First-principles data

compound; space group; case; functional; remark; result
hexagonal ZrRhGa; P-62m, hexagonal; -; r2SCAN; doubtful: the cell's symmetry or starting geometry may have kept it from a lower structure; density of states within about 0.4 eV of the Fermi level 0.530 states/eV per atom
rhombohedral Cr2Rh2C; R-3m, rhombohedral; (10-11) slab, 4.7 Å thick film; PBEsol; -; "mean distance to the nearest neighbour 2.147 Å; distance between the film's outermost nuclei 3.583 Å; shortest distance between two atoms 1.895 Å"
monoclinic SrCa5Se6; C2/m, monoclinic; (010) slab, 6.3 Å thick film; r2SCAN+D3(BJ); -; electron affinity 2.7 eV
monoclinic BaIn2O4; P2_1/m, monoclinic; -; HSE06; -; "lattice constant a 6.373 Å; lattice constant b 4.349 Å; lattice constant c 8.076 Å; density 6.518 g/cm³; mean distance to the nearest neighbour 2.236 Å; β of the conventional cell 101.2 °"
monoclinic RhAg2F8; C2/m, monoclinic; -; HISS; -; net moment 0.3 μB/atom
tetragonal HfZrBi; I4mm, tetragonal; (110) slab, 7.9 Å thick film; HISS; -; computed band gap 0.0 eV
Bi2S3O12; C2/c; Ti substituting for Bi, 1 in 4; DD-r2SCANH; -; "computed gap between filled and empty levels 5.363 eV; net spin moment of the cell 1 μB"
rhombohedral Mg2In3GaO8; R-3m, rhombohedral; neutral V(Ga), supercell of 56 atoms; DSH; -; "net spin moment of the cell 3 μB; largest spin moment on one atom 0.403 μB"
Pd3Te4; I41/amd; Cu substituting for Pd (4-fold site), 1 in 12; HSE06; doubtful: it includes the strain energy of another functional's geometry; substitution energy 0.7 eV
Sc3SiN; -; (100) surface slab, thickness: approx. 9 Å, indexing: ordered cell; optB88-vdW; -; work function 2.5 eV
Ba2CaMoO6; C2/m; (010) surface, 5.9 Å film; HSE06; -; computed smallest direct gap 3.792 eV
tetragonal Cu2NiAlTe4; I-42m, tetragonal; -; PBEsol; -; volume 25 Å³/atom
hexagonal Sr2Mg6Zn3; P-62m, hexagonal; (10-10) slab, 14.7 Å thick film; r2SCAN+D3(BJ)-ATM; doubtful; density of states within about 0.2 eV of the Fermi level 0.588 states/eV per atom
CuInAl4O8; F-43m; neutral Cu-on-Al antisite, 56-atom cell; r2SCAN+D3(BJ); -; "net spin moment of the cell 2 μB; largest spin moment on one atom 0.544 μB"
orthorhombic InTeS; Cmcm, orthorhombic; (001) slab, 14.2 Å thick film; PBEsol; -; "mean distance to the nearest neighbour 2.697 Å; distance between the film's outermost nuclei 11.50 Å; shortest distance between two atoms 2.586 Å"
cubic CoFe; Pm-3m, cubic; (110) slab, 5.9 Å thick film; HSE06; -; net moment 2.5 μB/atom
Y4RuCu2Zn; R-3m; (11-20) surface, 12.2 Å film; r2SCAN+D3(BJ); doubtful: it includes the strain energy of another functional's geometry; surface energy 1.4 J/m2
monoclinic InSb3Se2Te4; Pm, monoclinic; -; r2SCAN+D3(BJ); doubtful; mean electron mass 0.25 m_e
monoclinic Cu2ZrS3; P2_1/m, monoclinic; free-standing 2D crystal, number of layers: 2; BEEF-vdW; doubtful: the cells may differ in a second way, such as a distortion that only some of them made, so their differences needn't come from the stated change; electron affinity 4.8 eV
triclinic CoPd2Sb8; P-1, triclinic; -; PBEsol; -; volume 23 Å³/atom
monoclinic CaH2ZnSiO5; Cc, monoclinic; Cl(O) (site 5 of 5), on 1 of 20 sublattice sites; r2SCAN-L; -; "computed widest gap near the Fermi level 3.243 eV; computed gap between filled and empty levels 0.000 eV"
tetragonal Fe4RuSi7; I4/mmm, tetragonal; pair in the close arrangement; LDA; -; density of states within about 0.4 eV of the Fermi level 0.508 states/eV per atom
tetragonal HfZr4Zn; P4/mmm, tetragonal; -; PET-OMat-S (machine-learned potential); -; energy of formation -0.1 eV/atom
cubic SrCu7O12; Im-3, cubic; neutral V(Cu) (4-fold site), supercell of 40 atoms; r2SCAN+D3(BJ); -; density of states within about 0.4 eV of the Fermi level 0.530 states/eV per atom